First-principles data

## the second transition state in the aqueous cleavage of the Si-N bond of Si(OH)3-NH2 (a cluster model of silicon nitride) by water, no further explicit waters, etchant at 1 mol/L, associative path; at this point: Si-N breaks
ωB97M-V/SMD//B3LYP-D4 results
WBI(Si–N_leaving): 0.14
IAO charge on the central Si atom: 1.92 e
IAO charge on the leaving N: -0.83 e

## first transition state in the aqueous cleavage of the Si-N bond of Si(OH)3-N(CH3)2 (a cluster model of SiCN) by acid hydrolysis with H3O⁺, 3 further explicit waters, etchant at 1 mol/L, associative path; at this point: Si-O forms
ωB97M-V/SMD//B3LYP-D4 results
WBI(Si–N_leaving): 0.48
IAO charge on the central Si atom: 1.87 e
IAO charge on the leaving N: -0.48 e
WBI(Si–O, forming): 0.24

## first transition state for H3PO4-assisted hydrolysis of the Si–N bond in the silicon nitride cluster model Si(NH2)2F-NH2 in aqueous solution, 3 further explicit waters, etchant at 1 mol/L, associative path; at this point: Si-O forms
ωB97M-V/SMD//B3LYP-D4 results
WBI(Si–N_leaving): 0.57
IAO charge on the central Si atom: 1.91 e
IAO charge on the leaving N: -0.81 e
WBI(Si–O, forming): 0.05

## the third transition state in the aqueous cleavage of the Si-N bond of Si(NH2)3-N(CH3)SiH3 (a cluster model of SiCN) by water (helped by H3PO4), 3 further explicit waters, etchant at 1 mol/L, associative path; at this point: 2 H transfers
ωB97M-V/SMD//B3LYP-D4 results
WBI(Si–N_leaving): 0.77
IAO charge on the central Si atom: 1.75 e
IAO charge on the leaving N: -1.02 e

## fifth intermediate in the aqueous cleavage of the Si-N bond of Si(NH2)F2-NH2 (a cluster model of silicon nitride) by H3PO4, 3 further explicit waters, etchant at 1 mol/L, associative path; at this point: adduct
ωB97M-V/SMD//B3LYP-D4 results
WBI(Si–N_leaving): 0.48
IAO charge on the central Si atom: 1.90 e
IAO charge on the leaving N: -0.76 e

## second transition state in the aqueous cleavage of the Si-N bond of Si(OSiH3)2(NH2)-NHSiH3 (a cluster model of silicon oxynitride) by acid hydrolysis with H3O⁺, 3 further explicit waters, etchant at 1 mol/L, associative path; at this point: H transfer
ωB97M-V/SMD//B3LYP-D4 results
WBI(Si–N_leaving): 0.77
IAO charge on the central Si atom: 1.81 e
IAO charge on the leaving N: -1.16 e

## first transition state for Si-N bond cleavage in the silicon nitride cluster model Si(NH2)F2-NH2 by H3PO4 in water, 3 further explicit waters, etchant at 1 mol/L, associative path; at this point: Si-O forms and H transfer
ωB97M-V/SMD//B3LYP-D4 results
WBI(Si–N_leaving): 0.91
IAO charge on the central Si atom: 2.00 e
IAO charge on the leaving N: -1.06 e
WBI(Si–O, forming): 0.04

## third transition state in the aqueous cleavage of the Si-N bond of Si(OH)3-NHSiH3 (a cluster model of silicon nitride) by H2O2 (keeping its O-O bond), 3 further explicit waters, etchant at 1 mol/L, associative path; at this point: Si-N breaks
ωB97M-V/SMD//B3LYP-D4 results
WBI(Si–N_leaving): 0.15
IAO charge on the central Si atom: 1.90 e
IAO charge on the leaving N: -0.99 e

## third transition state in the aqueous cleavage of the Si-N bond of SiF3-NHSiH3 (a cluster model of silicon nitride) by water (helped by acetic acid), 3 further explicit waters, etchant at 1 mol/L, associative path; at this point: 2 H transfers
ωB97M-V/SMD//B3LYP-D4 results
WBI(Si–N_leaving): 0.61
IAO charge on the central Si atom: 1.98 e
IAO charge on the leaving N: -1.08 e

## TS1 structure on the aqueous-phase pathway for Si–N scission of Si(NH2)3-NHBH2 (a molecular model of SiBN) by the OH⁻ anion, 3 further explicit waters, etchant at 1 mol/L, associative path; at this point: Si-O forms and H transfer
ωB97M-V/SMD//B3LYP-D4 results
WBI(Si–N_leaving): 0.62
IAO charge on the central Si atom: 1.71 e
IAO charge on the leaving N: -0.92 e
WBI(Si–O, forming): 0.22

## second transition state in the aqueous cleavage of the Si-N bond of Si(NHSiH3)2F-NHSiH3 (a cluster model of silicon nitride) by OH⁻ with N(CH3)4⁺, 3 further explicit waters, etchant at 1 mol/L, its parts already together, associative path; at this point: H transfer
ωB97M-V/SMD//B3LYP-D4 results
WBI(Si–N_leaving): 0.50
IAO charge on the central Si atom: 1.77 e
IAO charge on the leaving N: -1.03 e

## the first transition state in the aqueous cleavage of the Si-N bond of SiF3-NH2 (a cluster model of silicon nitride) by acid hydrolysis with H3O⁺, 3 further explicit waters, etchant at 1 mol/L, associative path; at this point: Si-O forms and H transfer
ωB97M-V/SMD//B3LYP-D4 results
WBI(Si–N_leaving): 0.89
IAO charge on the central Si atom: 2.01 e
IAO charge on the leaving N: -1.05 e
WBI(Si–O, forming): 0.24

## second intermediate in the aqueous cleavage of the Si-N bond of Si(OSiH3)(NH2)2-NHSiH3 (a cluster model of silicon oxynitride) by acid hydrolysis with H3O⁺, 3 further explicit waters, etchant at 1 mol/L, associative path; at this point: adduct
ωB97M-V/SMD//B3LYP-D4 results
WBI(Si–N_leaving): 0.77
IAO charge on the central Si atom: 1.77 e
IAO charge on the leaving N: -1.18 e

## third transition state in the aqueous cleavage of the Si-N bond of Si(NH2)F2-N(SiH3)2 (a cluster model of silicon nitride) by HF with H3O⁺, 3 further explicit waters, etchant at 1 mol/L, its parts already together, associative path; at this point: H transfer
ωB97M-V/SMD//B3LYP-D4 results
WBI(Si–N_leaving): 0.54
IAO charge on the central Si atom: 1.90 e
IAO charge on the leaving N: -1.25 e

## second intermediate species in Si–N bond rupture through attack of NH2O⁻ on Si(OH)3-NHSiH3 (a molecular model of silicon nitride) in aqueous medium, 3 further explicit waters, etchant at 1 mol/L, associative path; at this point: adduct
ωB97M-V/SMD//B3LYP-D4 results
WBI(Si–N_leaving): 0.38
IAO charge on the central Si atom: 1.84 e
IAO charge on the leaving N: -0.96 e

## intermediate 2 of the SiF3-NHSi(OH)3 + HF reaction (Si–N cleavage, aqueous, silicon nitride cluster model), 3 further explicit waters, etchant at 1 mol/L, associative path; at this point: adduct
ωB97M-V/SMD//B3LYP-D4 results
WBI(Si–N_leaving): 0.47
IAO charge on the central Si atom: 2.07 e
IAO charge on the leaving N: -0.98 e

## intermediate in the aqueous cleavage of the Si-N bond of Si(NHSiH3)3-NH2 (a cluster model of silicon nitride) by HF with acetic acid, 3 further explicit waters, etchant at 1 mol/L, its parts already together, associative path; at this point: adduct
ωB97M-V/SMD//B3LYP-D4 results
WBI(Si–N_leaving): 0.46
IAO charge on the central Si atom: 1.74 e
IAO charge on the leaving N: -0.77 e
new-bond Si–F Wiberg index: 0.43

## fourth intermediate in the aqueous cleavage of the Si-N bond of Si(OH)3-N(SiH3)2 (a cluster model of silicon nitride) by HF with H3PO4, 3 further explicit waters, etchant at 1 mol/L, its parts already together, associative path; at this point: adduct
ωB97M-V/SMD//B3LYP-D4 results
WBI(Si–N_leaving): 0.37
IAO charge on the central Si atom: 1.90 e
IAO charge on the leaving N: -1.10 e
new-bond Si–F Wiberg index: 0.54

## the first intermediate in the aqueous cleavage of the Si-N bond of Si(OPO(OH)2)(OH)2-NHSiH3 (a cluster model of nitride in phosphoric acid) by F⁻, 3 further explicit waters, etchant at 1 mol/L, associative path; at this point: adduct
ωB97M-V/SMD//B3LYP-D4 results
WBI(Si–N_leaving): 0.71
IAO charge on the central Si atom: 1.87 e
IAO charge on the leaving N: -1.18 e
new-bond Si–F Wiberg index: 0.49

## the first intermediate in the aqueous cleavage of the Si-N bond of Si(NH2)(OH)2-NH2 (a cluster model of silicon nitride) by HF2⁻, 3 further explicit waters, etchant at 1 mol/L, associative path; at this point: adduct
ωB97M-V/SMD//B3LYP-D4 results
WBI(Si–N_leaving): 0.73
IAO charge on the central Si atom: 1.85 e
IAO charge on the leaving N: -1.02 e
new-bond Si–F Wiberg index: 0.49

## second TS of Si-N bond scission by the HF2⁻ ion in aqueous solution (Si(NHSiH3)2(OH)-NHSiH3 cluster model of silicon nitride), 3 further explicit waters, etchant at 1 mol/L, associative path; at this point: 2 H transfers
ωB97M-V/SMD//B3LYP-D4 results
WBI(Si–N_leaving): 0.59
IAO charge on the central Si atom: 1.77 e
IAO charge on the leaving N: -1.07 e

## first intermediate in the aqueous cleavage of the Si-N bond of SiF3-N(SiH3)2 (a cluster model of silicon nitride) by F⁻ with NH4⁺, 3 further explicit waters, etchant at 1 mol/L, its parts already together, associative path; at this point: adduct
ωB97M-V/SMD//B3LYP-D4 results
WBI(Si–N_leaving): 0.74
IAO charge on the central Si atom: 1.99 e
IAO charge on the leaving N: -1.34 e

## TS3 of the aqueous SiF3-N(SiH3)2 + OH⁻ reaction (Si–N cleavage, cluster model of SiN_x), 3 further explicit waters, etchant at 1 mol/L, associative path; at this point: Si-N breaks and 2 H transfers
ωB97M-V/SMD//B3LYP-D4 results
WBI(Si–N_leaving): 0.46
IAO charge on the central Si atom: 1.91 e
IAO charge on the leaving N: -1.20 e

## third intermediate in the aqueous cleavage of the Si-N bond of Si(NHSiH3)(NH2)2-NH2 (a cluster model of silicon nitride) by H3PO4, 3 further explicit waters, etchant at 1 mol/L, associative path; at this point: adduct
ωB97M-V/SMD//B3LYP-D4 results
WBI(Si–N_leaving): 0.49
IAO charge on the central Si atom: 1.76 e
IAO charge on the leaving N: -0.78 e
new-bond Si–O Wiberg index: 0.79